At the DFT-PBEsol level, SrBa$_{3}$S$_{4}$ [Cmmm, No. 65] shows a calculated E$_{g}$ of 2.00 eV.
According to TM, CaMgVI$_{6}$ [P312, No. 149] (biaxially strained by -1% in the (0001) plane) has a calculated E$_{g}$ of 1.92 eV.
At the DFT-HSE06 level, β-SrBr$_{2}$ shows a calculated E$_{g}$ of 5.26 eV.
At the DFT-HSE06 level, RuIn3 [P42/mnm] (+1.2% biaxial strain in the (110) plane) shows a calculated E$_{g}$ of 0.56 eV.
At the DFT (LDA) level, SiSn [P$\bar{6}$m2, No. 187] (at 1.5 GPa) shows a calculated E$_{g}$ of 0.18 eV.
At the DFT-HSE06 level, In$_{5}$As$_{4}$Sb [I$\bar{4}$m2, No. 119] shows a calculated E$_{g}$ of 0.21 eV.
At the DFT-HSE06 level, Nb3Au2 [I4/mmm] (+2.4% biaxial strain in the (001) plane) shows a calculated E$_{g}$ of 0.00 eV.
At the HSE06+D3 level, GeH3Cl [Cmc21] (at 1.5 GPa) shows a calculated E$_{g}$ of 6.01 eV.
In the lab, Ga0.2In0.8Sb (alloy, F-43m) shows a band gap of 0.23 eV (polycrystal, 300 K, electrical and optical). According to HSEsol, In4GaSb5 [I-4] has a calculated E$_{g}$ of 0.24 eV.
According to DFT-HSE06, BaCdTe$_{2}$ [I$\bar{4}$m2, No. 119] has a calculated E$_{g}$ of 1.71 eV.
At the DFT-HSE06 level, Ge$_{7}$Si$_{3}$ [Imm2, No. 44] shows a calculated E$_{g}$ of 0.92 eV.
According to DFT-HSE06, Be$_{2}$PN$_{3}$ [Cmc2$_{1}$, No. 36] (under uniaxial strain of +1.5% in the [001] direction) has a calculated E$_{g}$ of 6.28 eV.
At the r2SCAN+rVV10 level, Hf$_{4}$RhIn [P4/mmm, No. 123] (biaxially strained by -2.4% in the (001) plane) shows a calculated E$_{g}$ of 0.00 eV.
At the HSE12s level, PdIn2 [I4/mcm] shows a calculated E$_{g}$ of 0.00 eV.
According to DFT-HSE06, Na$_{2}$HfCl$_{2}$Br$_{4}$ [C2/m, No. 12] has a calculated E$_{g}$ of 4.43 eV.
According to r2SCAN+SOC, γ′-Pt$_{3}$Al (biaxially strained by +0.8% in the (110) plane) has a calculated E$_{g}$ of 0.00 eV.